Calculated properties

ZrSiO₄ [I4₁/amd], La replacing Zr, μ_tot(q = 0) = 1 μB, μ_tot(q = -1) = 0 μB by r2SCAN (remark: depends on the cell's size; less sure for a partly filled level; such energies were too low in their lab check) → vertical emission energy if radiative (electron capture at charge 0) 4.80 eV, vertical photoionization energy (hole release from charge 0) 0.44 eV
monoclinic HfO₂, complex of C replacing O and S replacing O, charge +2, on the O site with 3 Hf at 2.04 to 2.14 Å, atom: S with 1 C at 1.84 Å and 6 Hf at 2.41 to 3.35 Å, part of the defect by HSE06 ΔSCF on r2SCAN geometries (remark: such values missed their lab check, which had only other elements) → core-level S 2p binding-energy shift (relative to S on O's site at charge 0) 1.79 eV
a shorted capacitor of polar (Pca21) Hf0.5Zr0.5O2 (001) between Mo(111) electrodes, 8 cation planes thick, ordered alloy, bcc Mo strained to fit the film, abrupt single-domain model, polarization counted from cubic fluorite by PBEsol on r2SCAN+rVV10 geometries (remark: the same calculation in r2SCAN+rVV10 missed its lab check; the electrode is strained by up to 6.3%; an electrode reconstructed; includes any change in the interface's bonding) → change in the electron barrier on polarization switching (pointing away from the electrode minus toward it) -1.02 eV
orthorhombic (Pca2_1) Hf₀.₅Zr₀.₅O₂(111) ferroelectric capacitor with Ru(0001) electrodes at zero bias, 6 cation planes thick, ordered alloy, hcp Ru strained to fit the film, abrupt single-domain model, polarization counted from cubic fluorite, with Mo in place of all the outermost cations and 1 O added for each outermost cation at its top interface, polarized toward the top interface by PBEsol on r2SCAN+rVV10 geometries (remark: not checked against measurements; rough, as the potential in the film isn't linear; the film became distorted at an interface) → out-of-plane electric field in the film (negative if it opposes the polarization) 1.9 MV/cm
amorphous InGaZnO₄ surface carrying 6.9 × 10¹⁴ OH/cm², band of the Ga-O stretch of O bonded to Al, Ga and In (mixed with the symmetric In-O stretch of O bonded to Al, Ga and In; one mode per cell) at the reacting site after the step O-H* + O-AlMe2* → (O)2AlMe* + CH4 (earlier: AlMe3 monomer binds at O-H and loses Me as CH4), cell area 1.2 nm² by r2SCAN+rVV10 (remark: not checked against measurements; one small patch, and a learned potential made the glass; noisy force constants; the product may have lower forms) → infrared intensity (per cell, field normal to the surface) 15 km/mol
amorphous oxide of In and Ga in the atomic ratio 2:1, In atom (bonded to 5 O; to 6 O without the defect; 2.18 Å from the defect) at an O vacancy with one H 2.8 Å away (charge -1; as H on metal; the missing O was bonded to 2 In and 2 Ga; the metals nearest to the vacant site are In at 1.8 Å, Ga at 1.9 Å, In at 2.2 Å, Ga at 2.5 Å and Ga at 3.6 Å) by HSE06 on r2SCAN geometries (remark: such values missed their lab check, which had only other elements; a learned potential made the glass; metals trap two of the electrons, and in HSE06 such forms are almost never as stable as charge +1; includes a lasting rearrangement of the glass; the sign means little, as η is near 1) → quadrupole coupling C_Q of ¹¹⁵In -191 MHz
Ge-I, Na at a substitutional site, 1×10²⁰ cm⁻³ defects in the -3 charge state, Na displaced on relaxation into an interstitial–vacancy-like pair, without phonon–carrier scattering by r2SCAN + T-matrix and Boltzmann transport (remark: this method missed its lab check on dopants that give free carriers; rough, as an atom is too loosely held to be harmonic) → lattice thermal conductivity at 300 K (free paths limited by boundaries to 20 nm) 5.38 W/(m K), lattice thermal conductivity at 300 K (free paths limited by boundaries to 100 nm) 8.74 W/(m K), lattice thermal conductivity at 300 K (free paths limited by boundaries to 1000 nm) 13.0 W/(m K)
monoclinic ZrO₂, complex of C replacing O and Sc replacing Zr, charge +1, spin 1, on the O site with 3 Zr at a mean 2.09 Å, about C1 symmetry, nucleus: C with 1 O at 1.31 Å, 1 Sc at 2.37 Å and 3 Zr at 2.37 to 2.83 Å, part of the defect and with the most spin by HSE06 → principal ¹³C hyperfine value (smallest in size) -6.52 MHz, principal ¹³C hyperfine value (middle in size) 80.5 MHz, principal ¹³C hyperfine value (largest in size) 90.1 MHz, core-polarization part of the isotropic ¹³C hyperfine coupling -66.3 MHz
zinc blende Zn0.67Mg0.33O with Ca on 16.7% of the cation sites, stress-free, one quasi-random Zn24Mg16Ca8O48 cell by r2SCAN+rVV10 → effective coordination number of O 3.8, mean bond length of O 1.997 Å
amorphous oxide of Ga and Zn in the atomic ratio 1:2, O atom (bonded to 1 Ga and 2 Zn; 3.77 Å from the defect) at an O vacancy holding one H (charge -1; as H on metal; the missing O was bonded to 4 Zn; nearest metals Zn at 1.8 Å, Zn at 1.8 Å, Zn at 2.0 Å, Zn at 2.2 Å and Ga at 3.1 Å) by r2SCAN (remark: such values missed their lab check; a learned potential made the glass; it may ionize in a larger cell; metals trap two of the electrons, and in HSE06 such forms are almost never as stable as charge +1) → quadrupole coupling C_Q of ¹⁷O 5.01 MHz, field-gradient asymmetry η 0.85
clean Si(001)-2×1, with its top two layers of Ge, gain peak (mostly the As-H stretch of AsH2 bonded to Ge) in the infrared difference spectrum (after less before, reacting groups only, field normal to the surface, 20 cm-1 line width) of the step AsH3(g) → AsH2* + H* (at the two atoms of one dimer (bare Ge and bare Ge)), 2.4 nm² cell by r2SCAN+rVV10 (remark: not checked against measurements; the product may have lower forms) → infrared intensity gained (per cell, as that of one line of the same height) 3.7 km/mol
Ir(CO) on Al/Ir-terminated IrAl(110) with 6.8 preadsorbed Al(CH₃) per nm², surface cell area 1.02 nm² by rev-vdW-DF2 → shortest bond from adsorbate Ir to surface Al 2.52 Å, shortest bond from adsorbate Ir to surface Ir 2.96 Å, Ir-C bond length within the adsorbate 1.86 Å, C-O bond length within the adsorbate 1.17 Å
the reaction CH2NH2* → CHNH2* + H* on Si-terminated Mo5Si3(110) by r2SCAN+rVV10//rev-vdW-DF2 (remark: not checked against measurements) → reaction energy (each species adsorbed separately) -0.17 eV
α-quartz SiO₂(0001) with 9.7 geminal silanols per nm², then OH replaced by Cl at 9.7 per nm², recoil ejection of SiCl3 from the surface, COM kick to SiCl₃ along the outward normal, 1 Si-O bond to slab, group's Si at depth 1.94 Å from topmost atom, A_cell = 1.44 nm², T = 0 K by r2SCAN molecular dynamics (remark: not checked against measurements) → outward kinetic energy left to the SiCl3 once it has escaped (estimated after a recoil of 15.58 eV) 0.73 eV, outward kinetic energy left to the SiCl3 once it has escaped (estimated after a recoil of 16.35 eV) 0.70 eV, outward kinetic energy left to the SiCl3 once it has escaped (estimated after a recoil of 18 eV) 1.06 eV, outward kinetic energy left to the SiCl3 once it has escaped (estimated after a recoil of 18.99 eV) 2.39 eV
TaN (tantalum nitride) [P6̄2m], Br trapped at a vacancy of N, Br with 5 Ta and 6 N neighbors, incl. vacancy formation, μ_Br from HBr with H₂ released, μ_N from pure N by r2SCAN (remark: not checked against measurements) → solution energy (without zero-point energy) 9.76 eV, solution energy (with zero-point energy) 9.79 eV
CHCCHO* → CHCCH* + O* on Rh(100) by r2SCAN+rVV10//rev-vdW-DF2 (remark: not checked against measurements) → reaction energy (each species adsorbed separately) 0.14 eV
entrance-channel complex of the gas-phase RhH(CO)₃ + PH₃ → RhH₂(PH₂)(CO)₃ oxidative addition, multiplicity: singlet by PW6B95-D3(BJ)//ωB97X-D3(BJ) (remark: not checked against measurements) → enthalpy at 298 K relative to the separated reactants -63.5 kJ/mol
TiSi₂ (titanium silicide) [Cmcm], Be interstitial defect by PBEsol on r2SCAN geometries (remark: not checked against measurements) → solution energy (against bulk Be) 1.72 eV
unpassivated clean InN(101̄0) surface, reaction SiH4(g) → SiH3* + H* (dissociative adsorption; SiH3 goes to the In atom and H to the N atom) at two top atoms that face each other across a trough (bare In and bare N), 1.61 nm² surface cell by r2SCAN+rVV10 → Si-In distance at the transition state (a bond that the reaction forms) 3.18 Å, H-N distance at the transition state (a bond that the reaction forms) 1.49 Å, Si-H distance at the transition state (a bond that the reaction breaks) 1.69 Å, lower bound on the transition state's imaginary frequency 981 cm-1
cubic GaAs, complex of B replacing Ga and a H interstitial defect, charge -1, C3v symmetry, local vibrational mode: the 4th highest of 4 by r2SCAN → harmonic wavenumber 383 cm-1, harmonic wavenumber (D in place of the defect's H) 370 cm-1, harmonic wavenumber (¹⁰B in place of ¹¹B at the defect's B) 398 cm-1
3C-SiC:Ti (F-43m, [Ti] = 3.0×10²¹ cm⁻³, 6.25% of Si sites), neutral dopants in a periodic supercell, undoped r2SCAN lattice parameters, without SOC by r2SCAN (remark: not checked against measurements) → mean energy of the second-lowest Ti d level in the conduction band (above the valence band edge) 4.39 eV, bottom of the second-lowest Ti d level in the conduction band (above the valence band edge) 4.10 eV, top of the second-lowest Ti d level in the conduction band (above the valence band edge) 4.67 eV, filling of the second-lowest Ti d level in the conduction band 0.0 %, share on Ti of the second-lowest Ti d level in the conduction band 46 %
wurtzite AlN [P6₃mc], complex of Y replacing Al and a H interstitial defect, charge 0, spin 1/2, about Cs symmetry, nucleus: Al with 4 N at 1.85 to 1.93 Å and 1 H at 2.00 Å, 2.0 Å from the atom with the most spin, mean of 2 alike by HSE06 (remark: this charge is never the stable one; the isotropic part lacks core polarization) → isotropic ²⁷Al hyperfine coupling a -10.0 MHz, axial ²⁷Al hyperfine coupling b (A∥ = a + 2b) 0.84 MHz
α-Al₂O₃(0001) (hydroxylated, bridging OH: 15.3 nm⁻²), band of the O-H stretch of OH bonded to two Al (one mode per cell) at the reacting site after the step O-SiMe3* + AlMe3 → O-AlMe2* + SiMe4 (earlier: SiMe3(NMe2) binds at O-H and loses NMe2 as HNMe2), cell area 1.4 nm² by r2SCAN+rVV10 (remark: not checked against measurements; the product may have lower forms) → infrared intensity (per cell, field normal to the surface) 13 km/mol
O interstitial at the asymmetric Σ27 (1 4̄ 1)/(1̄1 4̄ 5) grain boundary in fcc Ir (35.4° misorientation), ML-potential energy ranking 3 of 123 (1 = lowest energy), solute loading 1.06 atoms per nm² by LAK + Landauer transport (remark: the same calculation in r2SCAN missed its lab check on pure metals' clean boundaries; the solute changed the boundary's structure) → specific resistance added to the clean boundary's 0.003 fΩ m², specific resistance 0.652 fΩ m², mean electron reflection probability (incident from the (1 -4 1) grain) 57.0 %, mean electron reflection probability (incident from the (-11 -4 5) grain) 56.2 %, Landauer conductance per area 0.8686 ×10¹⁵ S/m²